compound & case & theory & remark & result \\
\hline
amorphous Si3N4 with 4.3 NH2 and 4.3 NH per nm² & reaction N-H* + HfCp(NMe2)3 → N-Hf(C5H5)(NMe2)2* + HNMe2 (HfCp(NMe2)3 = (cyclopentadienyl)tris(dimethylamido)hafnium) at a full inhibitor layer of acetylacetone (enol) (bound by Hacac + NH2* → C5H7O2* + NH3; 3.4 per nm²), less one molecule per cell,, 1.16 nm² cell, gas at 10 Pa & transition-state theory on rev-vdW-DF2//r2SCAN+rVV10 & not checked against measurements; from a constrained structure, not a true saddle; its edge-sharing tetrahedra may be unusually reactive; one patch of a glass that a learned potential made; the slab has a lower form; with estimated vibrations & Arrhenius activation energy at 250 °C, relative to the adsorbed state 2.26 eV; lg(k/s⁻¹) for the reaction starting from the adsorbed state, 250 °C -10.8; log10 of the reactive uptake coefficient at 250 °C -23.5 \\
amorphous SiO$_{2}$ with a methylated surface, used as a model of SiOCH, having 2.8 Si-CH$_{3}$ and 1.4 OH per square nanometer & reaction Ru(tmm)(CO)3 → Ru(tmm)(CO)2* + CO (Ru(tmm)(CO)3 = tricarbonyl(trimethylenemethane)ruthenium) at a full inhibitor layer of (dimethylamino)dimethyl(octyl)silane (bound by SiMe2(nOct)(NMe2) + H* → SiC10H23* + C2H7N; 0.7 per nm²), 1.45 nm² periodic slab, gas held at 10 Pa & transition-state theory on rev-vdW-DF2//r2SCAN+rVV10 & not checked against measurements; one patch of a glass that a learned potential made; the slab may have a lower form; with estimated vibrations & Arrhenius activation energy at 250 °C, relative to the adsorbed state 2.01 eV; lg(k/s⁻¹) for the reaction starting from the adsorbed state, 250 °C -6.3; log10 of the backward rate constant (s⁻¹) at 250 °C 9.7; Arrhenius activation energy of the gaseous product's desorption step, 250 °C 0.16 eV; log10[k$_{des}$(product) (s⁻¹)] at 250 °C 12.4; log10 of the reactive uptake coefficient at 250 °C -20.2 \\
a-HfO$_{2}$ (6.7 OH/nm²) & reaction O-H* + HfCp2Me2 → O-Hf(C5H5)2Me* + CH4 (HfCp2Me2 = bis(cyclopentadienyl)dimethylhafnium) at a full inhibitor layer of (dimethylamino)trimethylsilane (bound by SiMe3(NMe2) + H* → SiC3H9* + C2H7N; 2.5 per nm²), 1.19 nm² periodic slab, gas held at 10 Pa & transition-state theory on ωB97M-V//r2SCAN+rVV10 & not checked against measurements; one patch of a glass that a learned potential made; with estimated vibrations & Arrhenius activation energy at 250 °C, relative to the adsorbed state 2.21 eV; lg(k/s⁻¹) for the reaction starting from the adsorbed state, 250 °C -10.0; log10 of the backward rate constant (s⁻¹) at 250 °C -11.0; Arrhenius activation energy of the gaseous product's desorption step, 250 °C 0.07 eV; log10[k$_{des}$(product) (s⁻¹)] at 250 °C 12.3; log10 of the reactive uptake coefficient at 250 °C -20.3 \\
O-precovered Ru(0001) (θ = 0.25 ML, hcp hollows, 2×2 structure) & reaction Hf(NMe2)4 → C8H23HfN4* + H* (by C-H scission, on the surface's metal atoms; Hf(NMe2)4 = tetrakis(dimethylamido)hafnium), 1.01 nm² periodic slab, gas held at 10 Pa & transition-state theory on r2SCAN+rVV10 & this method missed its lab check on sticking probabilities; crowded by its periodic images; with estimated vibrations & Arrhenius activation energy at 250 °C, relative to the adsorbed state 0.56 eV; log10(ν / s⁻¹) of the reaction out of the adsorbed state at 250 °C 14.4; lg(k/s⁻¹) for the reaction starting from the adsorbed state, 250 °C 9.1; log10 of the backward rate constant (s⁻¹) at 250 °C 12.5; log10 of the reactive uptake coefficient at 250 °C 0.0 \\